Formula  Symmetry  Case  Method  Remark  Result
Hf3C2Si  No. 194  -  DFT (PBEsol)  -  formation energy -0.93 eV per atom
VCr4Al  F-43m  Mn substituting for Cr, 1 in 16  vdW-DF-cx  doubtful: it includes the strain energy of another functional's geometry  substitution energy -0.37 eV
(101)-oriented Mg3Ge2 surface  No. 96  slab thickness = 9.9 Å  DFT-LDA  -  density of states within about 0.2 eV of the Fermi level 0.239 states/eV per atom
TiVO4  No. 119  -  AM05  -  density of states within about 0.4 eV of the Fermi level 0.464 states/eV per atom; spin polarisation near the Fermi level 84.61 %; largest spin moment on one atom 0.899 μB
(101)-oriented V3Cr2Ru surface  No. 123  slab thickness = 8.3 Å  DFT-LDA  doubtful: it includes the strain energy of another functional's geometry  surface energy 3.74 J/m²
ordered LaCuGe0.5Sn0.5  No. 187  -  vdW-DF3-opt1  doubtful  density of states within about 0.2 eV of the Fermi level 0.489 states/eV per atom
Ba3LaRu2O9  P63/mmc  neutral Ag interstitial, 30-atom cell  HSE03  doubtful: the run may have ended in a false, metastable or unconverged electronic or spin state  calculated widest gap near the Fermi level 0.596 eV; calculated gap between filled and empty levels 0.000 eV
diantimony tritelluride  -  lead on the antimony site in a sheet, 5.56% Pb-doped  DFT (PBEsol)  -  work function 4.99 eV
ZnGa2Po2Te2  No. 5  -  DFT (r2SCAN)  -  volume 32.0 Å³ per atom
Pd14AuBi  No. 123  neutral palladium vacancy (site 1 of 5), 32-atom supercell, referenced to the pure elements  PET-OMat-S (machine-learned potential)  -  formation energy 0.97 eV
CaAu2GaAl  No. 129  neutral gallium vacancy, 30-atom supercell, referenced to the pure elements  r²SCAN+D3(BJ)  doubtful  formation energy 1.38 eV
(110)-oriented Mn4Fe2PtNi3 surface  No. 99  slab thickness = 8.1 Å  DFT (PBEsol)  doubtful: the cells may be in different spin or electronic states, so their differences needn't come from the stated change  density of states within about 0.2 eV of the Fermi level 1.004 states/eV per atom; spin polarisation near the Fermi level 16.35 %
ZrNbNO3  P21  (100) surface, 5.0 Å film  DFT (r2SCAN)  -  surface energy 1.24 J/m²
(010)-oriented Pd4BiAs3 surface  No. 44  slab thickness = 18.0 Å  hybrid DFT (HSE06)  -  density of states within about 0.2 eV of the Fermi level 0.397 states/eV per atom
CuGe3As4  No. 31  -  DFT (r2SCAN)  -  formation energy 0.01 eV per atom
(111)-oriented PuGe3 surface  No. 221  slab thickness = 9.7 Å  DFT (PBEsol)  not the ground state; doubtful  density of states within about 0.2 eV of the Fermi level 1.909 states/eV per atom